4H-silicon carbide, Mg_Si–F_i, 4H polytype, charge +1, spin 1, on the quasi-cubic site of Si, about Cs symmetry, nucleus: C with 3 Si at 1.85 to 1.87 Å and 1 Mg at 2.12 Å, with the most spin, mean of 2 alike; HSE; ¹³C isotropic hyperfine parameter a_iso 25.7 MHz; b(¹³C) (where A∥ = a + 2b) 26.5 MHz; atomic spin population (Voronoi partitioning) 0.556 electrons; s-orbital spin population in the atom's PAW sphere 0.018 electrons; p-projected spin magnetization within the atom's PAW sphere 0.300 electrons
cubic diamond (carbon), point defect Cd_C, charge -1, spin 1/2, about C3v symmetry, nucleus: C with 4 C at 1.54 to 1.57 Å, 4.7 Å from the atom with the most spin, mean of 3 alike; HSE; ¹³C isotropic hyperfine parameter a_iso 4.81 MHz; b(¹³C) (where A∥ = a + 2b) 0.45 MHz; atomic spin population (Voronoi partitioning) 0.004 electrons; s-orbital spin population in the atom's PAW sphere 0.001 electrons; p-projected spin magnetization within the atom's PAW sphere 0.002 electrons